DFT results

PET-MAD-S 1.6 (machine-learned potential) predicts that Mg2Pb2P3As (C2) has a bulk elastic modulus of 53 GPa.

SevenNet-0 (machine-learned potential) gives ZrMn6GaSi5 (P-6m2) a bulk elastic modulus of 174 GPa.